Formula & Space group & System & Method & Remark & Result \\
\hline
Ru$_{36}$O & P$\bar{3}$m1 & NM calculation & r²SCAN & - & E$_{form}$ 0.05 eV/atom \\
SrPt3Cu2 & P6/mmm & face: (0 0 1) & PBEsol & - & surface energy weighted by Wulff facet area fractions 1.64 J m-2; relative area of the most exposed facet family in the Wulff construction 24 %; flatness of the equilibrium crystal habit 1; elongation of the equilibrium morphology 1.1; particle sphericity from the Wulff construction 0.98; energy of formation of a 5 nm nanocrystal -0.278 eV/atom \\
Nb$_{6}$IrAu & Pm$\bar{3}$ & (100) face & r²SCAN & - & E$_{surf}$ 2.52 J m-2 \\
AlB2-type NbB$_{2}$ & P6/mmm & dilute Ta solute & r²SCAN & - & ΔH$_{sol}$(Ta) -1.20 eV; enthalpy of solution of Ta at saturation 0.19 eV; lattice volume change per dissolved tantalum atom -0.4 Å³ \\
Mg$_{7}$Si$_{8}$O$_{22}$(O$_{2}$) & C2/m & - & DD-RSH-CAM & - & calculated energy gap 9.00 eV \\
Cu2CdSnTe4 & I-4 & - & r²SCAN & - & E$_{form}$ -0.27 eV/atom \\
Zn$_{3}$Al$_{2}$Te$_{6}$ & R3 & - & r²SCAN+rVV10 & - & magnetic moment per atom 0.00 μB/atom \\
cubic perovskite RbGeI$_{3}$ & - & - & r²SCAN+rVV10 & - & magnetic moment per atom 0.00 μB/atom \\
Sc4TlS2 & Cmcm & - & r²SCAN+rVV10 & - & E$_{form}$ -1.42 eV/atom \\
Cu8Ge & I4/mmm & (301) surface & RPBE & - & E$_{ads}$(H) from RPBE -0.17 eV; RPBE adsorption energy of OH 0.31 eV; RPBE adsorption energy of H relative to that of OH -0.48 eV \\
La$_{4}$Mg$_{7}$Ge$_{6}$ & C2/m & - & r²SCAN & the magnetic order is undecided & maximum local magnetic moment 0.13 μ_B; μ$_{0M}$ 0.03 T; magnitude of the spin polarisation of the Fermi-level density of states 26 % \\
Nb$_{5}$Mo & C2/m & (30$\bar{1}$) face & r²SCAN & - & work function φ 4.56 eV \\